Simulation summary

formula  symmetry  system  functional  formation energy E_f of the most favorable swap defect between two different elements [eV]
Sc3InN2  P63/mmc  -  r²SCAN  4.06
Na3AgSe2 (sodium silver selenide)  Ibam, orthorhombic  -  r²SCAN  0.47
Ca2CdP2 (calcium cadmium phosphide)  Cmc21, orthorhombic  elements: metals  r²SCAN  1.85
Rh2AuSn4 intermetallic  C2/m, monoclinic  elements: metals  r²SCAN  0.51
CoSn(BO3)2  R-3, rhombohedral  -  r2SCAN+U  1.73
ordered CdTe0.25Se0.75  I-42m, tetragonal  elements: metals  r2SCAN+rVV10  3.82
Cu2GeTe3  Cc  -  r²SCAN  0.87
HfBeBi intermetallic  Cmcm, orthorhombic  -  r2SCAN+rVV10  3.78
Ca3Al3N5 (calcium aluminum nitride)  P-1, triclinic  -  r²SCAN  2.77
Mg2PtGe (magnesium platinum germanide)  P63/mmc, hexagonal  -  r²SCAN  0.86
ScNb3O9 (scandium niobium oxide)  C2/c, monoclinic  -  r²SCAN  1.05
WFe2 intermetallic  P63/mmc, hexagonal  -  r²SCAN  1.05
MgPdSn intermetallic  F-43m, cubic  -  r²SCAN  0.69
Tm2InTe (thulium indium telluride)  Cmcm, orthorhombic  -  r2SCAN+rVV10  1.07
Er2InTe (erbium indium telluride)  R-3m, rhombohedral  elements: metals  r²SCAN  0.70
Ni8Ir2Ge (nickel iridium germanide)  C2/m, monoclinic  -  r²SCAN  0.09
AgAsSe2  R-3m, rhombohedral  -  r²SCAN  -0.16
AuCd2 intermetallic  Fm-3m, cubic  -  r²SCAN  1.12
ZrSbSe  Immm, orthorhombic  -  r²SCAN  3.15
Fe5Sn  P-3m1  -  r²SCAN  0.18
Sr3Ga2O6  I4/mmm  -  r2SCAN+rVV10  3.70
Ta4Nb2W3 intermetallic  P-3m1, trigonal  -  r²SCAN  -0.02
antiperovskite Pr3SnN  -  -  r²SCAN  4.43
Bi3AsTe6  R3m, rhombohedral  -  r²SCAN  -0.26